Q: What does HSE06 give for an O atom (bonded to 3 Al at 1.70 to 1.88 Å; 5.0 Å from the defect's centre; 5.1 Å into the amorphous Al2O3 from the interface at the Ga face (0001) of GaN) at an O vacancy (charge 0; 3.6 Å into the amorphous Al2O3 from the interface at the Ga face (0001) of GaN) in a stack of GaN(0001) with an overlayer of Al₂O₃ (remark: one small model of the interface; the glass has partly ordered)?
A: The oxygen partial atomic charge (IAO scheme, ground state) is -0.92 e.

Q: What does TASK give for a stack of HfO2 on In-terminated InAs(001) (interface 2, the lower cation-terminated (001) face of InAs against HfO2) (remark: one small model of the interface; the same calculation in HSE06 missed its lab check)?
A: The valence band discontinuity, E_v(InAs) − E_v(amorphous HfO₂) is 1.73 eV and the CBO, CBM of a-HfO₂ minus CBM of InAs is 3.01 eV.

Q: What does r2SCAN give for an In atom (bonded to 5 O; 3.52 Å from the defect) at interstitial H (charge -1; as H on metal; nearest metals Ga at 1.6 Å, Zn at 1.7 Å, In at 3.3 Å, Ga at 3.4 Å and In at 3.4 Å) in InGaZnO₄ (amorphous, low density, 5.24 g/cm³) (remark: such values missed their lab check, which had only other elements; a learned potential made the glass; usually not the lowest form at this charge)?
A: The nuclear quadrupole interaction constant C_Q(¹¹⁵In) is 342 MHz and the quadrupolar asymmetry parameter η_Q is 0.89.

Q: What does r2SCAN+rVV10 give for the band of the antisymmetric C-H stretch of CH3 bonded to N (the lower in wavenumber of 2 such; 2 modes per cell) at the reacting site after the step SiMe3(NMe2) → SiMe3* + NMe2* on bare Si(100), with buckled dimers (p(2×2)) (1.2 nm² cell) (remark: the product may have lower forms)?
A: The mean length of the bonds involved in the stretch is 1.099 Å and the interatomic force constant along the bond axis, from the Cartesian Hessian is 28.0 eV/Å².

Q: What does detailed balance with unit sticking on rev-vdW-DF2 give for CH₂CHCHCH₂/Ru(101̄5) (remark: this method missed its lab check on binding energies)?
A: The log₁₀ of the desorption rate coefficient in s⁻¹ at 200 °C is -15.5, the log₁₀ of the desorption rate coefficient in s⁻¹ at 300 °C is -9.7 and the log₁₀ of the desorption rate coefficient in s⁻¹ at 400 °C is -5.7.

Task: estimate the DD-RSH-CAM result for a substitutional yttrium impurity at the tin site in α-stannous oxide (P4/nmm) (remark: a further charge may be stable; this method missed its lab check).
Answer: upper limit of the stable charge-state range 1 e and lowest stable charge state q 0.00 e

Task: estimate the PBEsol on r2SCAN geometries result for an additional Sb atom in carbon-doped oxide (SiCOH) with one methyl per Si atom (charge state q = -1, electron chemical potential at midgap, average over the cells' most stable sites) (remark: not checked against measurements; the glass is a bond-switching model).
Answer: solution energy relative to bulk Sb 3.56 eV and solution energy (atomic Sb reference) 0.46 eV

Q: What does DD-r2SCAN give for a boron–fluorine defect pair (B_Mg–F_O) in periclase (magnesia) (ground-state configuration in each charge state) (remark: not checked against measurements)?
A: The (0/+1) charge transition level above the VBM is 6.97 eV, the pressure derivative of the (+1/0) level position above the valence-band maximum is 44 meV/GPa and the pressure coefficient of the (+1/0) transition level relative to the conduction band, as depth below the CBM is 20 meV/GPa.

Task: estimate the PBEsol on HSE06 geometries result for a carbon–tin defect pair (C_Si–Sn_Si) in α-quartz silicon dioxide (charge +1, spin 1/2, about C1 symmetry, nucleus: Si with 4 O at 1.61 to 1.62 Å, 4.16 Å from the atom with the most spin) (remark: the isotropic part lacks core polarization).
Answer: ²⁹Si isotropic hyperfine coupling constant -0.53 MHz and anisotropic HF interaction constant b for ²⁹Si (defined by A∥ = a + 2b) -0.39 MHz

Q: What does one-shot HSE06 on r2SCAN+rVV10 orbitals and geometries give for an unsupported 8-cation-layer (110) slab cleaved from ferroelectric o-HfO₂ (Pca21) (polar along c, each face carrying 3 NH in place of 3 O per 36 Å²) (remark: not checked against measurements; sensitive to the arrangement of H; the k-mesh can miss a band edge)?
A: The average ionization potential of the two surfaces is 5.94 eV, the EA (average of both surfaces) is 1.32 eV and the theoretical band gap (counting any surface states) is 4.62 eV.

Task: estimate the r2SCAN result for one impact of a neutral 14.3 eV Xe atom on bare Pt(111) (incident at 45° from the normal, on a line that passes 1.53 Å from Pt at the top and 1.54 Å from Pt at the top, slab at 0 K, at the moment of the greatest force on the projectile) (remark: not checked against measurements; one trajectory, not a mean).
Answer: relative potential energy (reference: substrate at rest, projectile far from the surface) 4.57 eV

Q: What does r2SCAN+rVV10//rev-vdW-DF2 give for OCHC(O)O/Cu(111) (remark: the same calculation in rev-vdW-DF2 missed its lab check)?
A: The E_form (ref. H₂O(g), CH₄(g), H₂(g)) is 4.22 eV.

Task: estimate the r2SCAN-D4//ωB97X-D3(BJ) result for cleavage of the SF₂Cl–F bond in gas-phase SF₃Cl (remark: not checked against measurements).
Answer: BDE(0 K) 3.66 eV

Q: What does HSE06 on r2SCAN geometries give for an O atom (bonded to 3 In at 2.07 to 2.11 Å) in In₂O₃ in the amorphous phase (pristine, quenched model 3) (remark: such values missed their lab check; a learned potential made the glass)?
A: The NQCC C_Q for ¹⁷O is 4.54 MHz.

Q: What does r2SCAN give for antipolar orthorhombic (Pbca) ZrO₂ with Sc on 6.25% of cation sites, compensating vacancies on 1.56% and uncompensated vacancies on 1.56% of O sites (zero stress, one Zr₃₀Sc₂O₆₂ special quasirandom structure (SQS)) (remark: not checked against measurements)?
A: The relative energy with respect to the ferroelectric Pca2_1 phase is -5.7 meV per formula unit.

Q: What does r2SCAN + spin-orbit coupling + Boltzmann transport with a constant relaxation time give for SnNiSc (P6̄2m) (r2SCAN-relaxed structure) (remark: the same calculation in r2SCAN missed its lab check on Hall coefficients for a constant mean free path; so anisotropic that a polycrystal's value can lie far from the mean)?
A: The ordinary low-field Hall coefficient R_H for B ∥ a at 295 K (negative for electrons) is 1.84 ×10⁻¹⁰ m³/C, the normal Hall coefficient at 295 K in a weak magnetic field parallel to c (negative for n-type conduction) is 10.4 ×10⁻¹⁰ m³/C and the orientationally averaged weak-field ordinary Hall coefficient at 295 K is 4.68 ×10⁻¹⁰ m³/C.